Calculated properties

According to PBEsol on r²SCAN+rVV10 geometries, a freestanding (001)-oriented tetragonal Hf<sub>0.5</sub>Zr<sub>0.5</sub>O<sub>2</sub> (P42/nmc) thin film with a thickness of 6 cation layers (indexing cell: 3.6 × 3.6 × 5.2 Å, cation order: alternating Hf/Zr planes, H<sub>2</sub>O coverage: 2 per 26 Å² cell on each face) (remark: not checked against measurements; it may have no barrier to the lower form; sensitive to the arrangement of H; only metastable) has an abs. face-to-face vacuum-level offset of 0.00 eV. At the HSE06 on r²SCAN+rVV10 geometries level, a free-standing (110) film of 8 cation layers cut from polar orthorhombic (Pca21) HfO2 (polar axis c, with 3 × (O replaced by NH) on each face per 36 Å² cell) (remark: not checked against measurements; sensitive to the arrangement of H) shows an abs. face-to-face vacuum-level offset of 0.00 eV and a Δ(E<sub>vac</sub> − E<sub>VBM</sub>) relative to the bare film (bulk VBM, mean of the two faces) of -0.05 eV. According to PBEsol on r²SCAN+rVV10 geometries, a freestanding ZrO<sub>2</sub> membrane with (010) faces and 6 cation layers, derived from the polar oIII polymorph (Pca2_1) (polarization along c, NH substituted for O on both surfaces, 1 per surface per 27 Å² cell) (remark: not checked against measurements; sensitive to the arrangement of H) has an abs. face-to-face vacuum-level offset of 0.00 eV. At the HSE06 on r²SCAN+rVV10 geometries level, an unsupported 6-cation-layer slab model of the brookite TiO<sub>2</sub> (100) surface (orientation given for a 9.2 × 5.4 × 5.1 Å bulk cell, each surface carrying 3 adsorbed HF per 28 Å²) (remark: not checked against measurements; some molecules are loosely bound and turn easily; sensitive to the arrangement of H) shows an abs. face-to-face vacuum-level offset of 0.01 eV and a Δ(E<sub>vac</sub> − E<sub>VBM</sub>) relative to the bare film (bulk VBM, mean of the two faces) of 0.07 eV. At the LDA on r²SCAN+rVV10 geometries level, a free-standing fluorite (Fm-3m) CeO<sub>2</sub>(110) slab with 8 cation layers (H<sub>2</sub>O adsorbed on both faces, 2 per 42 Å² on each) (remark: not checked against measurements; sensitive to the arrangement of H) shows an abs. face-to-face vacuum-level offset of 0.00 eV. According to PBEsol on r²SCAN+rVV10 geometries, a freestanding Al<sub>2</sub>O<sub>3</sub> thin film with (001) surfaces and 6 cation layers derived from the bulk θ structure (C2/m) (indexed on a 11.8 × 2.9 × 5.6 Å cell, 2×1 cell, with 2 × (O replaced by NH) on each face per 34 Å² cell) (remark: not checked against measurements; sensitive to the arrangement of H) has an abs. face-to-face vacuum-level offset of 0.00 eV. According to LDA on r²SCAN+rVV10 geometries, a substrate-free film of 6 cation layers cut parallel to (10-10) from a wurtzite-type AlN crystal (P63mc) (2×1 surface unit cell, area 31 Å², H<sub>2</sub>O adsorbed on both sides, 2 on each) (remark: not checked against measurements; sensitive to the arrangement of H) has an abs. face-to-face vacuum-level offset of 0.00 eV.